First-principles data

Crystal  Symmetry  Case  Functional  Heat of solution of V on Hf's site [eV]  Heat of solution of V on Hf's site at saturation [eV]  Change of volume by one atom of V on Hf's site [Å³]
Hf4C3N  R-3m  isolated V impurity  DFT-PBEsol  -0.10  1.08  -6.5